hydroxylated anatase TiO2(001), with 4.7 terminal OH per nm², etch step *Ti + *OH + HI(g) → *Ti-I + H2O(g) (HI turning OH into H2O), 1.28 nm² cell; r2SCAN+rVV10 (remark: the saddle covers only a later part of the step; the saddle may be that of another motion); Bader charge of the reacting O atom at the transition state: -1.24 e; Bader charge of the reacting I atom at the transition state: -0.63 e; Bader charge of the reacting H atom at the transition state: 0.58 e
hydroxylated α-Al2O3(0001) surface with 15.3 nm⁻² of bridging OH, reaction O-H* + (O)2InMe* → (O)3In* + CH4 (later ligand exchange; following O-H* + InMe3 → O-InMe2* + CH4 and then O-H* + O-InMe2* → (O)2InMe* + CH4; the grafted In is bonded to two O and one OH of the surface), 1.37 nm² surface cell; r2SCAN+rVV10 (remark: charges from the smooth valence density); Bader charge on the reacting O atom in the transition state: -1.45 e; Bader charge on the reacting H atom in the transition state: 0.42 e; Bader charge on the reacting In atom in the transition state: 1.82 e; Bader charge on the reacting C atom in the transition state: -0.46 e